DFT results

## Pt2GaS3 in Cm
MACE-MPA-0 (machine-learned potential) results
shear modulus (Hill average): 28.13 GPa
Young's modulus (Hill average): 77.32 GPa
Poisson's ratio (Hill average): 0.374
longitudinal speed of sound in a polycrystal: 4.152 km/s
transverse speed of sound in a polycrystal: 1.860 km/s
elastic Debye temperature: 234.4 K

## K1 La1 S1 Se1 in #160
MACE-MPA-0 (machine-learned potential) results
shear modulus (Hill average): 19.37 GPa
Young's modulus (Hill average): 48.26 GPa
elastic constant C11: 68.20 GPa
elastic constant C12: 19.57 GPa
elastic constant C13: 16.85 GPa
elastic constant C33: 47.17 GPa